Simulation summary

crystal; system; method; remark; no. of broken back bonds (whole cell)
hydroxylated β-Ga2O3(010), with 5.8 terminal OH and 5.8 bridging OH per nm², after replacing 11.6 OH per nm² by Cl; 1.37 nm² cell; r2SCAN+rVV10; a rebuilt layer, which a real surface needn't reach; 6
initially bare MgO(100) surface at HCl coverage of 11.4 nm⁻²; surface area of 1.41 nm² per cell; r2SCAN+rVV10; a rebuilt layer, which a real surface needn't reach; 28
clean NiAl(110) surface after uptake of 4.3 H atoms/nm²; surface area of 0.92 nm² per cell; r2SCAN+rVV10; -; 0.0
Mo(110)-(2×1)-O (0.5 ML, threefold hollow sites) after adsorption of 14.3 F atoms/nm²; surface area of 1.12 nm² per cell; r2SCAN+rVV10; a rebuilt layer, which a real surface needn't reach; 24
hydroxylated monoclinic HfO2 (-111) slab, 2.3 terminal OH and 2.3 bridging OH per nm², 4.6 OH per nm² replaced by Cl; surface area of 1.31 nm² per cell; r2SCAN+rVV10; -; 0.0
S-covered Cu(110) at a coverage of 16.7 S atoms/nm², starting from the clean surface; surface area of 0.72 nm² per cell; r2SCAN+rVV10; a rebuilt layer, which a real surface needn't reach; 54
AlN(10-10), with one NH2 on each top Al and one H on each top N, after replacing 6.5 NH2 per nm² by Cl; 0.93 nm² cell; r2SCAN+rVV10; -; 0.0
rearranged amorphous SiO2 surface with free OH at an adsorbed HF coverage of 5.5 nm⁻²; surface area of 1.45 nm² per cell; r2SCAN+rVV10; "a rebuilt layer, which a real surface needn't reach; one patch of a glass that a learned potential made"; 12
initially bare monoclinic ZrO2(-111), after replacing 6.8 O per nm² by 2 F each; 1.33 nm² cell; r2SCAN+rVV10; -; 0.0
O-covered Pt(111) at a coverage of 7.5 O atoms/nm², starting from the clean surface; surface area of 0.80 nm² per cell; r2SCAN+rVV10; "a rebuilt layer, which a real surface needn't reach; r2SCAN+rVV10's magnetism here may be an artefact"; 8